Computed values

formula; method; remark; result
isolated Pd adatom at the A step of stepped Rh(111) (square microfacet); transition-state theory on PBEsol; the same calculation in r2SCAN+rVV10 missed its lab check on barriers; "hopping rate per path for step descent at 25 °C 120 s⁻¹; hopping rate per path for step descent at 100 °C 13000 s⁻¹; hopping rate per path for step descent at 250 °C 2.8e+06 s⁻¹; hopping rate per path for step descent at 400 °C 5.5e+07 s⁻¹"
isolated Zn adatom at the A step of stepped Al(111) (square microfacet); transition-state theory on r²SCAN+rVV10; this method missed its lab check on barriers; "hopping rate per path for step descent at 25 °C 4.7e+09 s⁻¹; hopping rate per path for step descent at 100 °C 1.6e+10 s⁻¹; hopping rate per path for step descent at 250 °C 6.2e+10 s⁻¹"
one Ru adatom at the triangular-microfaceted B step of the Pd(111) surface; transition-state theory on RPBE with PBEsol's prefactor; "the same calculation in r2SCAN+rVV10 missed its lab check on barriers; the adatom is metastable, as it's lower once it enters or rearranges the surface; the slab's magnetism may be an artefact"; "hopping rate per path for step descent at 25 °C 970 s⁻¹; hopping rate per path for step descent at 100 °C 74000 s⁻¹; hopping rate per path for step descent at 250 °C 1e+07 s⁻¹; hopping rate per path for step descent at 400 °C 1.6e+08 s⁻¹"